DFT results

Ba8Ag in I4/mmm by r2SCAN -> closest Ba–Ag contact distance 3.80 angstrom, nearest-neighbour Ba–Ba distance 4.17 angstrom
trigonal rubidium europium vanadium oxide (Rb3EuV2O8) in No. 164 by r2SCAN -> closest V–O contact distance 1.65 angstrom, closest Eu–O contact distance 2.31 angstrom, closest Rb–O contact distance 2.72 angstrom
trigonal magnesium bismuth antimonide (Mg3BiSb) in No. 156 by r2SCAN+rVV10 -> closest Mg–Sb contact distance 2.84 angstrom, closest Mg–Bi contact distance 2.87 angstrom
hexagonal sodium europium platinum phosphide (NaEuPt2P2) in No. 194 by r2SCAN -> closest Pt–P contact distance 2.32 angstrom, closest Eu–P contact distance 3.11 angstrom, closest Na–Pt contact distance 3.17 angstrom
ScRh2Sn in I4/mmm by r2SCAN -> closest Rh–Sn contact distance 2.78 angstrom, closest Sc–Rh contact distance 2.78 angstrom
orthorhombic Ca-Pd-Sn compound Ca2Pd4Sn3 in No. 64 by r2SCAN -> closest Pd–Sn contact distance 2.69 angstrom, closest Ca–Pd contact distance 2.98 angstrom
Y2AgO2 in I4/mmm by r2SCAN -> closest Y–O contact distance 2.23 angstrom, closest Ag–Y contact distance 3.35 angstrom
orthorhombic lithium copper thorium selenide (LiCuThSe3) in No. 63 by r2SCAN -> closest Cu–Se contact distance 2.43 angstrom, closest Th–Se contact distance 2.90 angstrom, closest Li–Se contact distance 2.97 angstrom
tetragonal Ca-Mg-Pd compound Ca4MgPd3 in No. 140 by r2SCAN -> closest Mg–Pd contact distance 2.79 angstrom, nearest-neighbour Pd–Pd distance 2.91 angstrom, closest Ca–Pd contact distance 3.01 angstrom
tetragonal potassium sodium magnesium phosphide (KNaMg2P2) in No. 99 by r2SCAN -> closest Mg–P contact distance 2.61 angstrom, closest K–P contact distance 3.18 angstrom, closest Na–P contact distance 3.28 angstrom
monoclinic Eu1 O16 Pd2 S4 in No. 12 by r2SCAN -> closest S–O contact distance 1.45 angstrom, closest Pd–O contact distance 1.98 angstrom, closest Eu–O contact distance 2.44 angstrom
orthorhombic rubidium gadolinium copper sulfide (RbGdCuS3) in No. 63 by r2SCAN+rVV10 -> closest Cu–S contact distance 2.28 angstrom, closest Gd–S contact distance 2.72 angstrom, closest Rb–S contact distance 3.36 angstrom
tetragonal strontium rhodium palladium antimonide (Sr2RhPd3Sb4) in No. 115 by r2SCAN -> closest Pd–Sb contact distance 2.65 angstrom, closest Rh–Sb contact distance 2.66 angstrom, closest Sr–Rh contact distance 3.50 angstrom
Ti3Ir in Immm by r2SCAN -> closest Ti–Ir contact distance 2.67 angstrom
Zr3Pd2Al4 in C2/m by r2SCAN -> closest Pd–Al contact distance 2.51 angstrom, closest Zr–Pd contact distance 2.84 angstrom, closest Zr–Al contact distance 2.89 angstrom
LaPd2ZnAl in P4/nmm by r2SCAN -> closest Pd–Al contact distance 2.51 angstrom, closest Pd–Zn contact distance 2.58 angstrom, closest La–Pd contact distance 3.33 angstrom
tetragonal Sc-Cu compound Sc3Cu2 in No. 123 by r2SCAN -> closest Sc–Cu contact distance 2.79 angstrom, nearest-neighbour Sc–Sc distance 3.23 angstrom
Sc5ZrPt6 in Immm by r2SCAN -> closest Zr–Pt contact distance 2.82 angstrom, closest Sc–Pt contact distance 2.83 angstrom
Hf2Ni3CuAl2 in P3m1 by r2SCAN -> closest Ni–Al contact distance 2.42 angstrom, closest Cu–Al contact distance 2.49 angstrom, closest Hf–Ni contact distance 2.61 angstrom
NaLiScF5 in C2/c by r2SCAN -> closest Li–F contact distance 1.84 angstrom, closest Sc–F contact distance 2.00 angstrom, closest Na–F contact distance 2.32 angstrom
Zn2GeBr6 in C2/c by r2SCAN+rVV10 -> closest Zn–Br contact distance 2.36 angstrom, closest Ge–Br contact distance 2.59 angstrom
tetragonal Y-Ir-Ga compound YIrGa6 in No. 123 by r2SCAN -> nearest-neighbour Ga–Ga distance 2.39 angstrom, closest Ir–Ga contact distance 2.53 angstrom, closest Y–Ga contact distance 3.19 angstrom
BaPdScSe3 in P21/m by r2SCAN+rVV10 -> closest Pd–Se contact distance 2.48 angstrom, closest Sc–Se contact distance 2.70 angstrom, closest Ba–Se contact distance 3.21 angstrom
orthorhombic Ag-Sn compound Ag3Sn in No. 25 by r2SCAN -> nearest-neighbour Ag–Ag distance 2.90 angstrom, closest Ag–Sn contact distance 2.94 angstrom
orthorhombic lithium actinium platinum oxide (LiAc4PtO8) in No. 65 by r2SCAN -> closest Pt–O contact distance 2.00 angstrom, closest Li–O contact distance 2.14 angstrom, closest Ac–O contact distance 2.46 angstrom
C7H7NO4Se in P212121 by r2SCAN+rVV10 -> closest H–O contact distance 1.00 angstrom, closest H–N contact distance 1.01 angstrom, closest C–H contact distance 1.08 angstrom, closest C–O contact distance 1.26 angstrom, nearest-neighbour C–C distance 1.38 angstrom, closest O–Se contact distance 1.67 angstrom
CaZrFe2Si2C in Cm by r2SCAN -> closest Fe–C contact distance 1.79 angstrom, closest Fe–Si contact distance 2.26 angstrom, closest Zr–C contact distance 2.40 angstrom, closest Ca–C contact distance 2.62 angstrom
rhombohedral uranium ruthenium hydride (URuH6) in No. 166 by r2SCAN -> closest Ru–H contact distance 1.67 angstrom, closest U–H contact distance 2.41 angstrom
monoclinic lithium scandium protactinium selenide (Li2ScPaSe4) in No. 10 by r2SCAN -> closest Li–Se contact distance 2.73 angstrom, closest Sc–Se contact distance 2.76 angstrom, closest Pa–Se contact distance 2.85 angstrom
tetragonal Mg-Pd-Ag compound Mg2Pd5Ag in No. 139 by r2SCAN -> closest Mg–Pd contact distance 2.78 angstrom, closest Pd–Ag contact distance 2.78 angstrom, nearest-neighbour Pd–Pd distance 2.78 angstrom
KLi3Cu4F12 in C2/m by r2SCAN+U -> closest Cu–F contact distance 1.88 angstrom, closest Li–F contact distance 1.95 angstrom, closest K–F contact distance 2.68 angstrom
monoclinic V-Fe-Ni compound VFe2Ni6 in No. 12 by r2SCAN -> closest Fe–Ni contact distance 2.45 angstrom, nearest-neighbour Ni–Ni distance 2.48 angstrom, closest V–Ni contact distance 2.50 angstrom